Calculated properties

When Cl(Se) in orthorhombic francium palladium selenide (Fr2PdSe2) [Immm, No. 71] (1/14 substitution) is calculated with HSE06 hybrid DFT, the lattice constant a is 3.924 Å, the lattice constant b is 8.003 Å, the lattice constant c is 10.93 Å, the mean distance from the doped site to its 2 nearest neighbours is 2.832 Å and the change in volume per atom is 0.580 %.

When P(Se) (site 1 of 4) in 4M-YSeF (12.5% P substitution) is calculated with r2SCAN meta-GGA, the lattice constant a is 9.982 Å, the lattice constant b is 4.054 Å, the lattice constant c is 13.12 Å, the mean distance from the doped site to its 5 nearest neighbours is 2.968 Å and the change in volume per atom is -0.188 %.

We ran r2SCAN meta-GGA on Cl(Se) in orthorhombic ScAuSnS2Se [Cmcm, No. 63] (1/6 substitution) and found that its lattice constant a is 3.856 Å, its lattice constant b is 14.32 Å, its lattice constant c is 10.16 Å, its mean distance from the doped site to its 4 nearest neighbours is 2.829 Å and its change in volume per atom is -0.640 %.

We ran r2SCAN meta-GGA on Ba4Ag2Ga [R-3m] and found that its lattice constant a is 5.794 Å and its lattice constant c is 28.11 Å.

We ran r²SCAN+rVV10 on monoclinic SnGe3Te4 [Pm, No. 6] and found that its lattice constant a is 7.357 Å, its lattice constant b is 4.242 Å and its lattice constant c is 7.759 Å.

We ran r2SCAN meta-GGA on Hf(Sc) in monoclinic Sc4Zr intermetallic [C2/m, No. 12] (1/24 substitution) and found that its lattice constant a is 10.28 Å, its lattice constant b is 4.581 Å, its lattice constant c is 7.282 Å, its mean distance from the doped site to its 12 nearest neighbours is 3.212 Å and its change in volume per atom is -0.406 %.

We ran r2SCAN meta-GGA on tetragonal Ag8Ga intermetallic [I4/mmm, No. 139] and found that its lattice constant a is 8.638 Å and its lattice constant c is 4.128 Å.

When tetragonal lanthanum tin selenide (La4SnSe3) [I4/mmm, No. 139] is calculated with r2SCAN meta-GGA, the lattice constant a is 6.246 Å, the lattice constant c is 12.49 Å, the density is 6.209 g/cm³, the mean distance to the nearest neighbour is 3.106 Å and the shortest distance between two atoms is 3.078 Å.

We ran r2SCAN meta-GGA on Ge(Ni) (site 1 of 3) in monoclinic magnesium nickel oxide (MgNi2O4) [C2/m, No. 12] (1/8 substitution) and found that its lattice constant a is 10.11 Å, its lattice constant b is 5.801 Å, its lattice constant c is 5.822 Å, its mean distance from the doped site to its 6 nearest neighbours is 1.899 Å and its change in volume per atom is 1.044 %.

We ran r2SCAN meta-GGA on monoclinic titanium telluride (Ti5Te8) [C2/m, No. 12] and found that its lattice constant a is 12.82 Å, its lattice constant b is 7.835 Å and its lattice constant c is 9.276 Å.

We ran r²SCAN+D3(BJ) on trigonal Ac2SiBr2 [P-3m1, No. 164] and found that its lattice constant a is 4.620 Å, its lattice constant c is 9.840 Å, its density is 5.860 g/cm³, its mean distance to the nearest neighbour is 3.192 Å and its mean spacing of the layers is 9.840 Å.

When rhombohedral LaPdCuZn intermetallic [R3m, No. 160] is calculated with r2SCAN meta-GGA, the lattice constant a is 4.359 Å and the lattice constant c is 14.62 Å.